HSE06 hybrid DFT predicts that SrHPO₄ (P-1) has an electron Fermi-surface complexity factor calculated with the HSE06 hybrid functional of 1, a HSE06 electron effective mass along the lightest direction of 0.45 mₑ, a HSE06 electron effective mass along the heaviest direction of 0.50 mₑ, a HSE06 minimum direct CB1–CB2 splitting near the CBM of 1.09 eV, an assured electron Fermi-surface complexity factor Nv*K* at the HSE06 level of 1 and an assured electron density-of-states effective mass (HSE06) of 0.47 mₑ.
HSE06 hybrid DFT gives delafossite CuScO₂ (R-3m) an electron Fermi-surface complexity factor calculated with the HSE06 hybrid functional of 4.1, a HSE06 electron effective mass along the lightest direction of 0.66 mₑ, a HSE06 electron effective mass along the heaviest direction of 0.82 mₑ, a HSE06 minimum direct CB1–CB2 splitting near the CBM of 1.55 eV, an assured electron Fermi-surface complexity factor Nv*K* at the HSE06 level of 4.1 and an assured electron density-of-states effective mass (HSE06) of 1.80 mₑ.
HSE06 hybrid DFT predicts that high-temperature BaSiO₃ has an electron Fermi-surface complexity factor calculated with the HSE06 hybrid functional of 1, a HSE06 electron effective mass along the lightest direction of 0.39 mₑ, a HSE06 electron effective mass along the heaviest direction of 0.48 mₑ, a HSE06 minimum direct CB1–CB2 splitting near the CBM of 1.1 eV, an assured electron Fermi-surface complexity factor Nv*K* at the HSE06 level of 1 and an assured electron density-of-states effective mass (HSE06) of 0.43 mₑ.
HSE06 hybrid DFT gives clinoenstatite-type MgGeO₃ an electron Fermi-surface complexity factor calculated with the HSE06 hybrid functional of 1, a HSE06 electron effective mass along the lightest direction of 0.37 mₑ, a HSE06 electron effective mass along the heaviest direction of 0.41 mₑ, a HSE06 minimum direct CB1–CB2 splitting near the CBM of 2.3 eV, an assured electron Fermi-surface complexity factor Nv*K* at the HSE06 level of 1 and an assured electron density-of-states effective mass (HSE06) of 0.38 mₑ.
HSE06 hybrid DFT predicts that In3GaO6 (Ia-3) has an electron Fermi-surface complexity factor calculated with the HSE06 hybrid functional of 1, a HSE06 electron effective mass along the lightest direction of 0.23 mₑ, a HSE06 electron effective mass along the heaviest direction of 0.23 mₑ, an assured electron Fermi-surface complexity factor Nv*K* at the HSE06 level of 1, an assured electron density-of-states effective mass (HSE06) of 0.23 mₑ and a smallest vertical energy difference, up to 5 eV, between the electron band and the next band near the conduction band edge in HSE06 of 3.99 eV.
HSE06 hybrid DFT predicts that InAlO3 (C2/m) has an electron Fermi-surface complexity factor calculated with the HSE06 hybrid functional of 1, a HSE06 electron effective mass along the lightest direction of 0.31 mₑ, a HSE06 electron effective mass along the heaviest direction of 0.35 mₑ, an assured electron Fermi-surface complexity factor Nv*K* at the HSE06 level of 1, an assured electron density-of-states effective mass (HSE06) of 0.32 mₑ and a smallest vertical energy difference, up to 5 eV, between the electron band and the next band near the conduction band edge in HSE06 of 3.34 eV.
HSE06 hybrid DFT predicts that Ba₄Sn₃O₁₀ (I4/mmm) has an electron Fermi-surface complexity factor calculated with the HSE06 hybrid functional of 1.1, a HSE06 electron effective mass along the lightest direction of 0.28 mₑ, a HSE06 electron effective mass along the heaviest direction of 0.75 mₑ, a HSE06 minimum direct CB1–CB2 splitting near the CBM of 1.36 eV, an assured electron Fermi-surface complexity factor Nv*K* at the HSE06 level of 1.1 and an assured electron density-of-states effective mass (HSE06) of 0.37 mₑ.
HSE06 hybrid DFT predicts that ilmenite-type MgSnO₃ has an electron Fermi-surface complexity factor calculated with the HSE06 hybrid functional of 1, a HSE06 electron effective mass along the lightest direction of 0.32 mₑ, a HSE06 electron effective mass along the heaviest direction of 0.34 mₑ, an assured electron Fermi-surface complexity factor Nv*K* at the HSE06 level of 1, an assured electron density-of-states effective mass (HSE06) of 0.32 mₑ and a smallest vertical energy difference, up to 5 eV, between the electron band and the next band near the conduction band edge in HSE06 of 3.38 eV.
HSE06 hybrid DFT gives benitoite-type BaSi₄O₉ an electron Fermi-surface complexity factor calculated with the HSE06 hybrid functional of 1, a HSE06 electron effective mass along the lightest direction of 0.44 mₑ, a HSE06 electron effective mass along the heaviest direction of 0.77 mₑ, a HSE06 minimum direct CB1–CB2 splitting near the CBM of 1.04 eV, an assured electron Fermi-surface complexity factor Nv*K* at the HSE06 level of 1 and an assured electron density-of-states effective mass (HSE06) of 0.61 mₑ.
HSE06 hybrid DFT gives NaCl-type BaO an electron Fermi-surface complexity factor calculated with the HSE06 hybrid functional of 3.6, a HSE06 electron effective mass along the lightest direction of 0.50 mₑ, a HSE06 electron effective mass along the heaviest direction of 0.50 mₑ, an assured electron Fermi-surface complexity factor Nv*K* at the HSE06 level of 3.6, an assured electron density-of-states effective mass (HSE06) of 1.16 mₑ and a smallest vertical energy difference, up to 5 eV, between the electron band and the next band near the conduction band edge in HSE06 of 4.12 eV.
HSE06 hybrid DFT predicts that BeGeN₂ (Pbam) has an electron Fermi-surface complexity factor calculated with the HSE06 hybrid functional of 1, a HSE06 electron effective mass along the lightest direction of 0.29 mₑ, a HSE06 electron effective mass along the heaviest direction of 0.38 mₑ, a HSE06 minimum direct CB1–CB2 splitting near the CBM of 1.32 eV, an assured electron Fermi-surface complexity factor Nv*K* at the HSE06 level of 1 and an assured electron density-of-states effective mass (HSE06) of 0.31 mₑ.
HSE06 hybrid DFT predicts that ZnGeO3 (Pnma) has an electron Fermi-surface complexity factor calculated with the HSE06 hybrid functional of 1, a HSE06 electron effective mass along the lightest direction of 0.26 mₑ, a HSE06 electron effective mass along the heaviest direction of 0.28 mₑ, an assured electron Fermi-surface complexity factor Nv*K* at the HSE06 level of 1, an assured electron density-of-states effective mass (HSE06) of 0.27 mₑ and a smallest vertical energy difference, up to 5 eV, between the electron band and the next band near the conduction band edge in HSE06 of 3.03 eV.
HSE06 hybrid DFT predicts that Be₂GaPN₄ (I-42m) has an electron Fermi-surface complexity factor calculated with the HSE06 hybrid functional of 1, a HSE06 electron effective mass along the lightest direction of 0.32 mₑ, a HSE06 electron effective mass along the heaviest direction of 0.51 mₑ, a HSE06 minimum direct CB1–CB2 splitting near the CBM of 1.67 eV, an assured electron Fermi-surface complexity factor Nv*K* at the HSE06 level of 1 and an assured electron density-of-states effective mass (HSE06) of 0.37 mₑ.
HSE06 hybrid DFT predicts that Mg₃Be₈Al₆Ge₂N₁₆ (P-3m1) has an electron Fermi-surface complexity factor calculated with the HSE06 hybrid functional of 1, a HSE06 electron effective mass along the lightest direction of 0.35 mₑ, a HSE06 electron effective mass along the heaviest direction of 0.54 mₑ, a HSE06 minimum direct CB1–CB2 splitting near the CBM of 0.25 eV, an assured electron Fermi-surface complexity factor Nv*K* at the HSE06 level of 1 and an assured electron density-of-states effective mass (HSE06) of 0.38 mₑ.
HSE06 hybrid DFT gives SrMgC4 (P42/nnm) an electron Fermi-surface complexity factor calculated with the HSE06 hybrid functional of 0.9, a HSE06 electron effective mass along the lightest direction of 0.89 mₑ, a HSE06 electron effective mass along the heaviest direction of 1.43 mₑ, a HSE06 minimum direct CB1–CB2 splitting near the CBM of 0.12 eV, an assured electron Fermi-surface complexity factor Nv*K* at the HSE06 level of 0.9 and an assured electron density-of-states effective mass (HSE06) of 0.96 mₑ.
HSE06 hybrid DFT gives YAsO₄ (P4/nbm) an electron Fermi-surface complexity factor calculated with the HSE06 hybrid functional of 1.5, a HSE06 electron effective mass along the lightest direction of 0.37 mₑ, a HSE06 electron effective mass along the heaviest direction of 0.69 mₑ, a HSE06 minimum direct CB1–CB2 splitting near the CBM of 1.34 eV, an assured electron Fermi-surface complexity factor Nv*K* at the HSE06 level of 1 and an assured electron density-of-states effective mass (HSE06) of 0.51 mₑ.
HSE06 hybrid DFT gives Zn₂GaPN₄ (Pc) an electron Fermi-surface complexity factor calculated with the HSE06 hybrid functional of 1, a HSE06 electron effective mass along the lightest direction of 0.31 mₑ, a HSE06 electron effective mass along the heaviest direction of 0.33 mₑ, a HSE06 minimum direct CB1–CB2 splitting near the CBM of 2 eV, an assured electron Fermi-surface complexity factor Nv*K* at the HSE06 level of 1 and an assured electron density-of-states effective mass (HSE06) of 0.31 mₑ.
HSE06 hybrid DFT predicts that Zn₄B₆O₁₃ (I-43m) has an electron Fermi-surface complexity factor calculated with the HSE06 hybrid functional of 1, a HSE06 electron effective mass along the lightest direction of 0.68 mₑ, a HSE06 electron effective mass along the heaviest direction of 0.68 mₑ, an assured electron Fermi-surface complexity factor Nv*K* at the HSE06 level of 1, an assured electron density-of-states effective mass (HSE06) of 0.65 mₑ and a smallest vertical energy difference, up to 5 eV, between the electron band and the next band near the conduction band edge in HSE06 of 3.81 eV.
HSE06 hybrid DFT gives Mg₄ZnO₅ (I4/mmm) an electron Fermi-surface complexity factor calculated with the HSE06 hybrid functional of 1, a HSE06 electron effective mass along the lightest direction of 0.35 mₑ, a HSE06 electron effective mass along the heaviest direction of 0.45 mₑ, a HSE06 minimum direct CB1–CB2 splitting near the CBM of 2.39 eV, an assured electron Fermi-surface complexity factor Nv*K* at the HSE06 level of 1 and an assured electron density-of-states effective mass (HSE06) of 0.37 mₑ.
HSE06 hybrid DFT predicts that SrCa₂O₃ (P-3m1) has an electron Fermi-surface complexity factor calculated with the HSE06 hybrid functional of 3.5, a HSE06 electron effective mass along the lightest direction of 0.53 mₑ, a HSE06 electron effective mass along the heaviest direction of 0.58 mₑ, a HSE06 minimum direct CB1–CB2 splitting near the CBM of 2.11 eV, an assured electron Fermi-surface complexity factor Nv*K* at the HSE06 level of 3.5 and an assured electron density-of-states effective mass (HSE06) of 1.26 mₑ.
HSE06 hybrid DFT gives InGaO₃ (Pna2₁) an electron Fermi-surface complexity factor calculated with the HSE06 hybrid functional of 1, a HSE06 electron effective mass along the lightest direction of 0.24 mₑ, a HSE06 electron effective mass along the heaviest direction of 0.25 mₑ, a HSE06 minimum direct CB1–CB2 splitting near the CBM of 2.47 eV, an assured electron Fermi-surface complexity factor Nv*K* at the HSE06 level of 1 and an assured electron density-of-states effective mass (HSE06) of 0.24 mₑ.
HSE06 hybrid DFT gives Ge₂O₃(TeO₃) (P31m) an electron Fermi-surface complexity factor calculated with the HSE06 hybrid functional of 2.6, a HSE06 electron effective mass along the lightest direction of 0.65 mₑ, a HSE06 electron effective mass along the heaviest direction of 1.01 mₑ, a HSE06 minimum direct CB1–CB2 splitting near the CBM of 0.48 eV, an assured electron Fermi-surface complexity factor Nv*K* at the HSE06 level of 1.1 and an assured electron density-of-states effective mass (HSE06) of 0.68 mₑ.
HSE06 hybrid DFT predicts that PbAs₂O₆ (P-31m) has an electron Fermi-surface complexity factor calculated with the HSE06 hybrid functional of 1, a HSE06 electron effective mass along the lightest direction of 0.37 mₑ, a HSE06 electron effective mass along the heaviest direction of 0.40 mₑ, a HSE06 minimum direct CB1–CB2 splitting near the CBM of 1.6 eV, an assured electron Fermi-surface complexity factor Nv*K* at the HSE06 level of 1 and an assured electron density-of-states effective mass (HSE06) of 0.37 mₑ.
HSE06 hybrid DFT gives Ruddlesden–Popper Ba₃Sn₂O₇ an electron Fermi-surface complexity factor calculated with the HSE06 hybrid functional of 1, a HSE06 electron effective mass along the lightest direction of 0.32 mₑ, a HSE06 electron effective mass along the heaviest direction of 0.59 mₑ, a HSE06 minimum direct CB1–CB2 splitting near the CBM of 1.83 eV, an assured electron Fermi-surface complexity factor Nv*K* at the HSE06 level of 1 and an assured electron density-of-states effective mass (HSE06) of 0.38 mₑ.
HSE06 hybrid DFT gives CrVO4-type InPO₄ an electron Fermi-surface complexity factor calculated with the HSE06 hybrid functional of 1, a HSE06 electron effective mass along the lightest direction of 0.39 mₑ, a HSE06 electron effective mass along the heaviest direction of 0.40 mₑ, an assured electron Fermi-surface complexity factor Nv*K* at the HSE06 level of 1, an assured electron density-of-states effective mass (HSE06) of 0.39 mₑ and a smallest vertical energy difference, up to 5 eV, between the electron band and the next band near the conduction band edge in HSE06 of 3.58 eV.
HSE06 hybrid DFT gives SrC₂ (P3₁21) an electron Fermi-surface complexity factor calculated with the HSE06 hybrid functional of 3.6, a HSE06 electron effective mass along the lightest direction of 0.52 mₑ, a HSE06 electron effective mass along the heaviest direction of 0.72 mₑ, a HSE06 minimum direct CB1–CB2 splitting near the CBM of 1.05 eV, an assured electron Fermi-surface complexity factor Nv*K* at the HSE06 level of 3.6 and an assured electron density-of-states effective mass (HSE06) of 1.35 mₑ.
HSE06 hybrid DFT gives Ba₂Ge₃SiO₁₀ (C2/m) an electron Fermi-surface complexity factor calculated with the HSE06 hybrid functional of 1, a HSE06 electron effective mass along the lightest direction of 0.31 mₑ, a HSE06 electron effective mass along the heaviest direction of 0.54 mₑ, a HSE06 minimum direct CB1–CB2 splitting near the CBM of 0.50 eV, an assured electron Fermi-surface complexity factor Nv*K* at the HSE06 level of 1 and an assured electron density-of-states effective mass (HSE06) of 0.37 mₑ.
HSE06 hybrid DFT gives Sr₄GeSi₃O₈(OH)₈ (P1) an electron Fermi-surface complexity factor calculated with the HSE06 hybrid functional of 1, a HSE06 electron effective mass along the lightest direction of 0.46 mₑ, a HSE06 electron effective mass along the heaviest direction of 0.52 mₑ, a HSE06 minimum direct CB1–CB2 splitting near the CBM of 1.91 eV, an assured electron Fermi-surface complexity factor Nv*K* at the HSE06 level of 1 and an assured electron density-of-states effective mass (HSE06) of 0.47 mₑ.
HSE06 hybrid DFT gives Mg5Zn2O7 (R-3m) an electron Fermi-surface complexity factor calculated with the HSE06 hybrid functional of 1.2, a HSE06 electron effective mass along the lightest direction of 0.34 mₑ, a HSE06 electron effective mass along the heaviest direction of 2.28 mₑ, a HSE06 minimum direct CB1–CB2 splitting near the CBM of 1.61 eV, an assured electron Fermi-surface complexity factor Nv*K* at the HSE06 level of 1.2 and an assured electron density-of-states effective mass (HSE06) of 0.54 mₑ.
HSE06 hybrid DFT gives Bi4Ti3O12 (I4/mmm) an electron Fermi-surface complexity factor calculated with the HSE06 hybrid functional of 0.9, a HSE06 electron effective mass along the lightest direction of 0.44 mₑ, a HSE06 electron effective mass along the heaviest direction of 1.16 mₑ, a HSE06 minimum direct CB1–CB2 splitting near the CBM of 0.20 eV, an assured electron Fermi-surface complexity factor Nv*K* at the HSE06 level of 0.9 and an assured electron density-of-states effective mass (HSE06) of 0.52 mₑ.
HSE06 hybrid DFT predicts that CaAl₄O₇ (C2/c) has an electron Fermi-surface complexity factor calculated with the HSE06 hybrid functional of 1, a HSE06 electron effective mass along the lightest direction of 0.42 mₑ, a HSE06 electron effective mass along the heaviest direction of 0.45 mₑ, a HSE06 minimum direct CB1–CB2 splitting near the CBM of 2.5 eV, an assured electron Fermi-surface complexity factor Nv*K* at the HSE06 level of 1 and an assured electron density-of-states effective mass (HSE06) of 0.43 mₑ.